- splitting of adsorbed Ta(NH3)Br into adsorbed Ta(NH3) and one bromine adatom on the nitrogen-terminated (10-11) plane of epsilon-phase TaN: r2SCAN+rVV10//rev-vdW-DF2 (remark: the same calculation in rev-vdW-DF2 missed its lab check) transition-state energy relative to the adsorbed reactant 0.32 eV
- gadolinium- and titanium-doped Pca2_1 HfO2 with the two dopants on 6.25% and 3.12% of the cation sites respectively and 1.56% of the O sites vacant for charge compensation, relaxed lattice parameters and positions (zero stress), one Hf29Gd2TiO63 SQS, no configurational averaging: HSE06 (remark: not checked against measurements; 4f levels left out) calculated energy band gap (counting any defect levels) 4.4 eV
- gas-phase reaction AsH2(NEtMe) → AsH + HNEtMe: transition-state theory on CCSD(T)//PBE0-D3(BJ) (remark: not checked against measurements; the products need a change of spin) log10 of the high-pressure-limit unimolecular rate constant k∞ in s⁻¹ at 200 °C -5.8, log10 of the high-pressure-limit unimolecular rate constant k∞ in s⁻¹ at 300 °C -2.4, log10 of the high-pressure-limit unimolecular rate constant k∞ in s⁻¹ at 400 °C -0.1
- CHC adsorbed on Ir(111): rev-vdW-DF2 net atoms-in-molecules (AIM) charge of the adsorbate -0.43 e, adsorption-induced work function shift Δφ for a surface area of 1.03 nm² per adsorbate -0.38 eV, highest-frequency harmonic mode of the adsorbate 3148 cm⁻¹